Simulation summary

ordered Si0.25Ge0.75 in P-6m2, #187, uniaxial strain ∥ [1-100]: -1% | DFT-PBEsol | lowest ω_opt(Γ) (< 0 if imaginary) 49.21 cm-1
BrI2In3 in P-6m2, #187 | PET-OMAD-S (machine-learned potential) | lowest ω_opt(Γ) (< 0 if imaginary) 31.63 cm-1
Ga2Hf in P6/mmm, #191 | DFT-PBE (remark: doubtful) | average nearest-neighbor distance ⟨dNN⟩ 2.637 angstrom | lattice parameter a 4.276 angstrom | cell length c 3.311 angstrom | mean bond length between the Ga site and its 3 nearest neighbours 2.469 angstrom
Ba2Ti2Se3Te3 in P-6m2, at 2 GPa | DFT-PBEsol | volume 26.7 Å³ per atom
rock-salt CrN in Fm-3m, #225 | DFT-PBEsol (remark: not the ground state) | magnetic moment per atom 0.93 Bohr magnetons per atom
ordered VSe1.5Te0.5, 2D form, fixed Mo2Se3Te cell | DFT-PBEsol (remark: doubtful) | work function 5.08 eV
elpasolite CrF6NaRb2 | PBE+U | enthalpy of formation -3.13 eV per atom
N5VW4 in I4/m, #87 | SevenNet-l3i5 (machine-learned potential) | volume 10.1 Å³ per atom
Ba2BiO6Ta in Pmm2, #25 | rev-vdW-DF2 | volume 17.7 Å³ per atom
GeNiPdSi in Pmn2_1, #31, +0.5% (100) biaxial strain | revPBE | DOS within ~0.2 eV of EF 0.331 states/eV per atom | energy difference ΔE with respect to the unstrained lattice 0.218 meV atom⁻¹ | average in-plane normal stress (+ tensile, − compressive) 0.426 GPa
S2Zr in Fm-3m, #225 | DFT (LDA) (remark: doubtful) | DOS within ~0.2 eV of EF 0.224 states/eV per atom
SrSnHf2O6 in P4/mmm, at 6 GPa | WC | calculated electronic band gap 3.05 eV